Formula & System & Theory & Remark & Intrinsic-atomic-orbital (IAO) charge of N (ground state) [e] \\
\hline
Al$_{0.25}$Ga$_{0.75}$N(0001) with an overlayer of Al$_{2}$O$_{3}$ & N atom (bonded to 1 H at 1.02 Å and 3 Al at 1.92 to 1.93 Å; 1.1 Å into the Al0.25Ga0.75N from the interface at the N face (000-1) of Al0.25Ga0.75N) in a stack & HSE06 & one small model of the interface; the glass has partly ordered & -0.98 \\
Si$_{3}$N$_{4}$ on polar Al$_{0.25}$Ga$_{0.75}$N surfaces & N atom (bonded to 1 H at 1.02 Å and 3 Si at 1.79 to 1.91 Å; 3.4 Å from the defect's centre; 3.2 Å into the amorphous Si3N4 from the interface at the metal face (0001) of Al0.25Ga0.75N) at an N vacancy (charge 0; spin moment 1 μB; 3.4 Å into the amorphous Si3N4 from the interface at the metal face (0001) of Al0.25Ga0.75N) in a stack & HSE06 & one small model of the interface & -0.93 \\
Si$_{3}$N$_{4}$ on polar GaN surfaces & N atom (bonded to 2 Si at 1.73 to 1.75 Å and 1 Ga at 1.94 Å; 3.1 Å from the defect's centre; 1.2 Å into the amorphous Si3N4 from the interface at the Ga face (0001) of GaN) at an N vacancy (charge -1; 1.4 Å into the GaN from the interface at the Ga face (0001) of GaN) in a stack & HSE06 & one small model of the interface & -1.06 \\
Si$_{2}$N$_{2}$O on (001)-oriented Si & N atom (bonded to 1 H at 1.01 Å and 2 Si at 1.73 to 1.74 Å; 0.9 Å into the amorphous Si2N2O from the interface) in a stack & HSE06 & one small model of the interface & -1.02 \\
Si$_{3}$N$_{4}$ on (001)-oriented Si & N atom (bonded to 3 Si at 1.71 to 1.84 Å; 2.4 Å from the defect's centre; 3.0 Å into the amorphous Si3N4 from the interface) at interstitial H (charge -1; 1.1 Å into the amorphous Si3N4 from the interface) in a stack & HSE06 & one small model of the interface & -1.13 \\
SiO$_{2}$/Si$_{3}$N$_{4}$ interface & N atom (bonded to 3 Si at 1.71 to 1.76 Å; 1.8 Å from the defect's centre; 2.2 Å into the amorphous Si3N4 from the interface) at a Si dangling bond (backed by two N and one O) (charge +1; 1.9 Å into the amorphous Si3N4 from the interface) in a stack & HSE06 & one small model of the interface & -1.10 \\
GaN(0001) with an overlayer of Al$_{2}$O$_{3}$ & N atom (bonded to 1 H at 1.02 Å and 3 Ga at 1.95 Å; 1.1 Å into the GaN from the interface at the N face (000-1) of GaN) in a stack & HSE06 & one small model of the interface; the glass has partly ordered & -0.82 \\
Si$_{4}$O$_{5}$N$_{2}$ on (001)-oriented Si & N atom (bonded to 2 Si at 1.63 Å with an angle of 116°; 0.0 Å from the defect's centre; 3.8 Å into the amorphous Si4O5N2 from the interface) at an N dangling bond (backed by two Si) (charge -1; 3.8 Å into the amorphous Si4O5N2 from the interface) in a stack & HSE06 & one small model of the interface & -1.20 \\
nitrided SiO$_{2}$/Si(110) & N atom (bonded to 3 Si at 1.73 to 1.74 Å; 2.7 Å into the amorphous SiO2 from the interface) in a stack & HSE06 & one small model of the interface & -1.14 \\
GaN(0001) with an overlayer of HfO$_{2}$ & N atom (bonded to 3 Ga at 1.95 to 1.97 Å and 1 Hf at 2.29 Å; 0.9 Å into the GaN from the interface at the N face (000-1) of GaN) in a stack & HSE06 & one small model of the interface & -0.88 \\
a-HfO$_{2}$/a-InGa$_{3}$Zn$_{2}$O$_{8}$ stack & added N atom (bonded to 1 O at 1.49 Å, 2 Ga at 1.97 Å and 1 In at 2.31 Å; 6.7 Å into the amorphous InGa3Zn2O8 from the interface) at an O vacancy with added N (charge +1; 6.7 Å into the amorphous InGa3Zn2O8 from the interface) in a stack & HSE06 & one small model of the interface; includes a wider rearrangement of the stack & -0.51 \\
GaN(1$\bar{1}$00) with an overlayer of SiO$_{2}$ & N atom (bonded to 1 H at 1.02 Å and 3 Ga at 1.95 to 1.96 Å; 0.7 Å into the GaN from the interface) in a stack & HSE06 & one small model of the interface & -0.84 \\
SiO$_{2}$ on the {0001} faces of 4H-SiC (structural model 4) & added N atom (bonded to 3 C at 1.52 Å; 1.1 Å into the 4H-SiC from the interface at the Si face (0001) of 4H-SiC) at a C dangling bond (backed by three C, a C on a Si site of the top layer) with N in place of the C (charge +1; spin moment 1 μB; 1.1 Å into the 4H-SiC from the interface at the Si face (0001) of 4H-SiC) in a stack & HSE06 & one small model of the interface & 0.04 \\
a-Al$_{2}$O$_{3}$/a-InGaZnO$_{4}$ stack & added N atom (bonded to 1 Al at 1.83 Å, 1 Ga at 1.95 Å and 1 In at 2.18 Å; 0.6 Å into the amorphous InGaZnO4 from the interface) at an O vacancy with added N (charge 0; spin moment 1 μB; 0.6 Å into the amorphous InGaZnO4 from the interface) in a stack & HSE06 & one small model of the interface & -0.70 \\
Al$_{0.25}$Ga$_{0.75}$N grown pseudomorphically on GaN(0001) & N atom (bonded to 1 H at 1.00 Å, 1 Al at 1.91 Å and 2 Ga at 1.97 Å; bonded to the added H; 6.4 Å into the Al0.25Ga0.75N from the interface at the Ga face (0001) of GaN) at interstitial H (charge +1; 5.4 Å into the Al0.25Ga0.75N from the interface at the Ga face (0001) of GaN) in a stack & HSE06 & one small model of the interface; the alloy is an ordered stand-in & -0.84 \\